Formula, Space group, System, Theory, Remark, Result
the reaction RhCp(CO)2* + O* → RhCp(CO)* + CO2* on Rh(111), -, -, harmonic transition-state theory on optB88-vdW//rev-vdW-DF2, "the same calculation in rev-vdW-DF2 missed its lab check on barriers; an adsorbate's ring lies on the surface, and has nearly left its metal; a lower path, on which other bonds change too, may exist", "log10 of the backward rate constant in s⁻¹ (300 °C, per site at unit coverages) 3.0"
"β-Si3N4(0001) slab functionalized with 6.0 NH2 and 6.0 NH per square nanometre, onto which 5.3 HCl per square nanometre were added", -, "one impact of a neutral 25 eV Ar atom, incident along the normal, aimed at a point 0.1 Å from the highest Si atom, on a line that passes 1.22 Å from H 4.1 Å above the top and 0.33 Å from H 3.1 Å above the top, slab at 0 K, at the moment of the greatest force on the projectile", PBEsol on r²SCAN geometries, "not checked against measurements; one trajectory, not a mean", potential energy (relative to the slab at rest and the projectile far away) 5.57 eV
bare monoclinic ZrO2(-111), -, "Si atom (bonded to 3 H and N, and to O of the surface) of intact adsorbed SiH3(NiPr2), coverage 0.75 per nm²", r²SCAN on r²SCAN+rVV10 geometries, -, "Bader charge of Si (ground state) 2.87 e; Bader charge of Si (with the core hole, counting its charge) 2.34 e; adsorbate's gain of Bader electrons with the core hole (which overstates the charge transfer) 0.33"
OH-terminated 4H-SiC(0001) (one OH per surface Si atom), -, "band of the bend of OH bonded to Si (mixed with the Si-O stretch of OH bonded to Si; the lower in wavenumber of 2 such; one mode per cell) at the reacting site after the step O-H* + SiMe3(NMe2) → O-SiMe3* + HNMe2, 1.0 nm² cell", r²SCAN+rVV10, an idealized termination; the product may have lower forms, harmonic wavenumber 934 cm-1
reaction AlI* → Al* + I* on Al/Cu-terminated η2-CuAl(001) (axes b < c < a), -, -, RPBE//rev-vdW-DF2, -, activation barrier from the adsorbed reactant 0.18 eV; energy of the transition state relative to the gas-phase reactant -1.40 eV
clausthalite (lead(II) selenide), -, Gd substituting for Pb, hybrid DFT (HSE06), a further charge may be stable; this method missed its lab check, highest stable charge 1 e; lowest stable charge 0.00 e
trinickel silicide, Pm-3m, "Ir solute, rich limits set by the pure elements or spontaneous vacancies, ignoring other compounds", DFT (r2SCAN), not checked against measurements, "equilibrium activation energy of diffusion as an interstitial, from its most stable site (Ni-rich) 4.99 eV; equilibrium activation energy of diffusion as an interstitial, from its most stable site (Si-rich) 5.57 eV"
"hydroxylated α-Al2O3(0001), with 15.3 bridging OH per nm²", -, "reaction O-H* + AlHMe2 → O-AlMe2* + H2 (first ligand exchange), 1.37 nm² cell", HSE06-D3(BJ)//r²SCAN+rVV10, not checked against measurements, "adsorption energy before reaction (negative if bound) -1.95 eV; reaction energy (from the separated reactants to the separated products, at the best site found) -2.45 eV"
boron nitride, F-43m, "Zn substituting for B, net spin 1 μB at charge 0 and 0 μB at charge -1", HISS, such values missed their lab check, vertical emission energy if radiative (electron capture at charge 0) 5.07 eV; vertical photoionization energy (electron release from charge -1) 6.03 eV; vertical emission energy if radiative (hole capture at charge -1) 0.62 eV; vertical photoionization energy (hole release from charge 0) 1.58 eV
amorphous In-Ga oxide (In:Ga = 2:1), -, "In atom (bonded to 4 O; to 5 O without the defect; 2.52 Å from the defect) at an O vacancy (charge +2; the missing O was bonded to 3 In and 1 Ga; nearest metals In at 2.3 Å, Ga at 2.4 Å, In at 2.5 Å, In at 3.2 Å and Ga at 3.5 Å)", LAK on r²SCAN geometries, "such values missed their lab check, which had only other elements; a learned potential made the glass", quadrupole coupling C_Q of ¹¹⁵In -183 MHz
a-InGaZnO (In:Ga:Zn = 1:3:6), -, "O atom (bonded to 1 In and 3 Zn at 1.95 to 2.09 Å), defect-free, quenched sample 6", DFT (r2SCAN), such values missed their lab check; a learned potential made the glass, quadrupole coupling C_Q of ¹⁷O -2.87 MHz; field-gradient asymmetry η 0.45
"hydroxylated (111) surface of bixbyite-type In2O3, bearing 3.4 bridging OH groups per square nanometre", -, "reaction OH* + NH3 → NH2* + H2O (surface group's replacement), 1.78 nm² cell", transition-state theory on HSE06-D3(BJ)//r²SCAN+rVV10, not checked against measurements; the barrier may be largely the molecule's release from another site; the products lie above the transition state, "log10 of the rate of crossing the barrier in s⁻¹ (from the gas at 1 Torr, per free site, 200 °C) 2.6; log10 of the rate of crossing the barrier in s⁻¹ (from the gas at 1 Torr, per free site, 300 °C) 2.5; log10 of the rate of crossing the barrier in s⁻¹ (from the gas at 1 Torr, per free site, 400 °C) 2.4; log10 of the rate constant of crossing the barrier in s⁻¹ (from the adsorbed state, 100 °C) 0.1; log10 of the rate constant of crossing the barrier in s⁻¹ (from the adsorbed state, 200 °C) 2.8; log10 of the rate constant of crossing the barrier in s⁻¹ (from the adsorbed state, 300 °C) 4.5"